DFT results

When an O atom (bonded to 3 In and 1 Zn at 2.08 to 2.21 Å) in amorphous In-Ga-Zn oxide (In:Ga:Zn = 10:1:1) (defect-free, quenched sample 4) is calculated with r2SCAN with semicore states (remark: such values missed their lab check; a learned potential made the glass), the quadrupole coupling C_Q of ¹⁷O is 2.76 MHz. We ran RPBE//rev-vdW-DF2 on the reaction TiCp2* + H* → Ti(Cp)* + CpH* on N/Ti-terminated TiN(100) (remark: this method puts whole depositions too far uphill) and found that its reaction energy (each species adsorbed separately) is 0.11 eV. When the reaction Ru(acac)2(CO)2 → Ru(acac)2(CO)* + CO (Ru(acac)2(CO)2 = bis(acetylacetonato)dicarbonylruthenium) on non-crystalline SiO₂ with 4.1 surface OH groups per square nanometer (1.45 nm² cell, gas at 10 Pa) is calculated with transition-state theory on rev-vdW-DF2//r2SCAN+rVV10 (remark: this method missed its lab check on sticking probabilities; one patch of a glass that a learned potential made; the slab has a lower form; with estimated vibrations), the log10 of the rate constant of the reaction from the adsorbed state in s⁻¹ (250 °C) is -7.4. We ran LAK on r2SCAN geometries on an O atom (bonded to 2 In, 1 Ga and 1 Zn; 3.09 Å from the defect) at an O vacancy holding one H (charge +1; as H on metal; the missing O was bonded to 2 In and 1 Ga; nearest metals Ga at 1.8 Å, In at 2.3 Å, In at 2.7 Å, Zn at 3.2 Å and In at 3.5 Å) in amorphous InGaZnO₄ with a low mass density of 4.75 g cm⁻³ (remark: such values missed their lab check; a learned potential made the glass) and found that its quadrupole coupling C_Q of ¹⁷O is -1.90 MHz. When Zn in an interstitial position in monoclinic ordered Ga₀.₁₂₅Al₀.₈₇₅N (Cm) (an ordered alloy) is calculated with hybrid DFT (HSE06), the distance from the Zn atom to its nearest neighbour, N (charge +2) is 1.89 Å, the distance from the Zn atom to its nearest neighbour, N (charge 0) is 1.95 Å and the distance from the Zn atom to its nearest neighbour, N (charge -2) is 1.90 Å. We ran optB88-vdW//rev-vdW-DF2 on adsorbed Mo(C₂H₄)F₄ on Mo(110) (remark: the same calculation in rev-vdW-DF2 missed its lab check; some starts fell apart, so it may be short-lived) and found that its formation energy (against Mo(s), CH4(g), HF(g) and H2(g)) is -3.22 eV. We ran DFT (r2SCAN) on wurtzite Al0.75Sc0.25N with Gd on 12.5% of the cation sites (stress-free, one quasi-random Al30Sc12Gd6N48 cell) (remark: the same calculation in r2SCAN+rVV10 missed its lab check) and found that its electromechanical coupling kt² is 17.4 %. We ran DFT (r2SCAN) on O-vacancy defect in a-In-Ga-Zn-O of metal composition In:Ga:Zn = 5:1:6 (atomic) (mean over samples) (remark: a learned potential made the glass; not checked against measurements) and found that its long-range migration barrier from the deepest site (charge +2) is 1.18 eV. When the cleavage of the Si–N bond of the silicon nitride cluster model Si(NHSiH₃)₂(OH)-NHSiH₃ by HF in aqueous solution (3 further explicit waters, etchant at 1 mol/L, associative path) is calculated with ωB97M-V/C-PCM//B3LYP-D4 (remark: this method missed its lab check), the Gibbs energy of the reactant complex relative to the separated reactants (25 °C) is 36.5 kJ/mol, the Gibbs energy of the first transition state relative to the separated reactants (Si-F forms, 25 °C) is 55.2 kJ/mol, the Gibbs energy of the first intermediate relative to the separated reactants (adduct, 25 °C) is -2.3 kJ/mol, the Gibbs energy of the second intermediate relative to the separated reactants (adduct, 25 °C) is 2.1 kJ/mol, the Gibbs energy of the second transition state relative to the separated reactants (Si-N breaks, 25 °C) is 7.9 kJ/mol and the Gibbs energy of the product complex relative to the separated reactants (25 °C) is -28.9 kJ/mol. We ran one-shot HSE06 on r2SCAN+rVV10 orbitals and geometries on a free-standing (101) film of 8 cation layers cut from polar orthorhombic (Pca21) ZrO2 (polar axis c, with 4 H2O taken up on each face per 37 Å² cell) (remark: not checked against measurements; it may have no barrier to the lower form; some molecules are loosely bound and turn easily; sensitive to the arrangement of H; only metastable; the k-mesh can miss a band edge) and found that its ionisation energy (polarization's positive face) is 4.75 eV, its ionisation energy (polarization's negative face) is 7.66 eV, its electron affinity (polarization's positive face) is 0.31 eV, its electron affinity (polarization's negative face) is 3.21 eV and its theoretical band gap (counting any surface states) is 4.44 eV. We ran r2SCAN+SOC + Boltzmann transport with a constant mean free path on cubic LiRhIn₂ (Fm-3m) (r2SCAN structure) (remark: the same calculation in r2SCAN missed its lab check) and found that its apparent carrier density from the size of the mean Hall coefficient at 295 K is 7.87 ×10²² cm⁻³ and its Hall mobility at 295 K per nm of mean free path is 0.828 cm²/(V s). When an O atom (bonded to 2 In and 2 Zn; 3.65 Å from the defect) at an O vacancy (charge +2; the missing O was bonded to 3 In and 1 Ga; nearest metals Ga at 2.2 Å, In at 2.3 Å, In at 2.4 Å, In at 2.5 Å and Zn at 3.2 Å) in amorphous phase of In-Ga-Zn-O with 3:1:2 cation stoichiometry is calculated with DFT (r2SCAN) (remark: not checked against measurements; a learned potential made the glass; without the cell's charged background, about 0.2 eV higher per unit of positive charge; with the core hole its sign may differ), the initial-state O 1s binding-energy shift (relative to its element's mean in the defect-free film) is -0.07 eV and the initial-state O 1s binding-energy shift (relative to the same atom without the defect) is 0.23 eV. When the 180° DW on (31-40) in wurtzite-type AlP (an IDB* with a kink every 3½ cells, whose step moves those kinks) is calculated with DFT-PBEsol (remark: not checked against measurements), the wall energy is 220.9 mJ/m², the barrier for the whole wall to move one step is 110.9 mJ/m² and the change in polarization across the wall is 184.1 μC/cm². When a surface Pt atom (bonded to 9 Pt, and to Cl of the adsorbate; level with the adsorbate-free surface's top heavy atom; one of 3 alike) beside reacted SiMe3Cl (split into C3H9Si (on Pt) and Cl (on Pt)) on pristine platinum (111) substrate (coverage 0.94 per nm²) is calculated with r2SCAN on r2SCAN+rVV10 geometries (remark: other products may be lower), the Bader charge of Pt (ground state) is 0.04 e and the Bader charge of Pt (with the core hole, counting its charge) is 0.09 e. We ran PBE0-D3(BJ) on r2SCAN+rVV10 geometries on the reaction B-O + HF → B-F + H-O of one molecule with one B-O bond in borosilicate glass with four B to 15 Si (modelled as Si30B8O72) (at one 1.36 Å bond picked as typical, with the attacked B bonded to 3 O, and the leaving O to 1 B and 1 Si at an angle of 125° to the bond) (remark: the glass is a bond-switching model) and found that its theoretical gap of the cell at Γ (before the molecule comes) is 8.24 eV and its theoretical gap of the cell at Γ (with the molecule beside it, before it reacts) is 8.26 eV. When ZrO₂:In (Pca2₁, 6.25% cation-site substitution, 1.56% of O sites vacant for charge balance) ((001) film at -2% biaxial strain, one quasi-random Zr30In2O63 cell, single domain, axis 1 the long one and 3 along the polarization as counted from fluorite) is calculated with r2SCAN+rVV10 (remark: not checked against measurements), the elastic constant C44 is 85 GPa, the elastic constant C55 is 90 GPa and the elastic constant C66 is 129 GPa.